r²SCAN predicts that MoPb₂ (space group P6₂22, #180) has a calculated bandgap energy of 0.00 eV. optB88-vdW predicts that the ZrS₂(100) surface (space group Pca2₁, #29) (12.8 Å film) has an E_vac − E_CBM of 3.35 eV. GGA-PBE gives Se_O in Hf₃O (space group R3̄c, #167) (1 in 8) an average DOS within approximately ±0.4 eV of the Fermi level of 0.535 states/eV per atom. GGA-PBE gives the GaN(101̄0) surface (5.6 Å film) a nearest-neighbor distance averaged over all atoms of 1.861 angstrom, a height difference between the highest and lowest nuclei in the film of 3.675 angstrom and a shortest interatomic distance of 1.835 angstrom. GGA-PBEsol gives neutral Va_In in TlInS₂-II (28-atom cell, from the pure elements) a defect formation enthalpy ΔHf of 4.06 eV. RPBE gives the ordered Hf₀.₅Zr₀.₅Si(010) surface (space group P2₁/m, #11) (7.6 Å film) (remark: doubtful: it includes the strain energy of another functional's geometry) a surface energy σ of 1.66 J m⁻². r²SCAN predicts that Cs₃Sb₂Br₉ (space group P3̄m1, #164) (remark: doubtful: it includes the strain energy of another functional's geometry) has an E_form of -1.47 eV atom⁻¹. PET-MAD-S 1.6 (machine-learned potential) predicts that ordered Cs₀.₅K₀.₅Pt₂Se₃ (space group R3m, #160) has an E_form of -0.76 eV atom⁻¹. MACE-MPA-0 (machine-learned potential) predicts that YZnAsO (space group P4/nmm, #129) has an E_form of -1.87 eV atom⁻¹. GGA-PBEsol gives the CoTi(110) surface (space group Pm3̄m, #221) (4.2 Å film) (remark: doubtful) an average DOS within approximately ±0.2 eV of the Fermi level of 0.952 states/eV per atom. GGA-PBE gives neutral Va_Si (next to 6 Ni and 3 Pd) in PdNiSi (space group P31m, #157) (27-atom cell, from the pure elements) a defect formation enthalpy ΔHf of 3.32 eV. HSE06@PBE gives the ordered Mg₀.₅Cd₀.₅S(112̄0) surface (space group P3m1, #156) (6.1 Å film) a calculated minimum direct band gap of 3.519 eV. GGA-PBEsol gives Ag_Cu in BaCu₂As₂ (space group I4/mmm, #139) (1 in 10) an average DOS within approximately ±0.4 eV of the Fermi level of 0.416 states/eV per atom. HSE gives a film with its surfaces parallel to the (001) planes of Sr₂CuO₄ (about 12 Å thick (on the ordered crystal's own axes), with Ba for the outermost Sr) a calculated bandgap energy of 0.00 eV. GGA-PBEsol predicts that the Sr2PbO4-type Cd₂SnO₄(010) surface (5.0 Å film) has an E_vac − E_CBM of 4.79 eV. PET-OMAD-S (machine-learned potential) predicts that Ga₅N₂P₂As (space group R3m, #160) has a K0 of 97 GPa. PBE+D2 predicts that Mo₄FeCoB₄ (space group P4/m, #83) has an average DOS within approximately ±0.4 eV of the Fermi level of 0.630 states/eV per atom, a spin polarization around the Fermi energy of -8.29 % and a maximum site-projected spin moment of 1.889 μB. GGA-PBEsol predicts that Y substituting for Hf in HfNbC2 (space group P4/mmm) (1 in 8) has a substitution energy of 1.86 eV. revPBE gives rock-salt HfN (space group Fm-3m) an average DOS within approximately ±0.2 eV of the Fermi level of 0.302 states/eV per atom and an average vF of 11.03 10⁵ m/s. r²SCAN+rVV10 predicts that the (100) surface of B19 MoIr (space group Pmma) (11.1 Å film) has a calculated bandgap energy of 0.00 eV. Experimentally, bulk MoIr (Pmma) has a band gap of 0 eV (a metal, no gap). r²SCAN+D3(BJ) gives an atomically thin sheet of ordered In₀.₅Ga₀.₅Se (space group P3̄m1, #164) (3 layers) a calculated minimum direct band gap of 1.355 eV. GGA-PBEsol gives TiTaCN (space group R3m, #160) an E_form of -1.22 eV atom⁻¹. rev-vdW-DF2 gives neutral Si_Sn in ordered Sn₀.₃₇₅Si₀.₁₂₅Ge₀.₅ (space group P4̄3m, #215) (32-atom cell, from the pure elements) (remark: doubtful: it includes the strain energy of another functional's geometry) a defect formation enthalpy ΔHf of 0.07 eV. LAK predicts that In substituting for Si in SnSiGe2 (space group R3m) (1 in 7) (remark: doubtful) has an average DOS within approximately ±0.4 eV of the Fermi level of 0.130 states/eV per atom.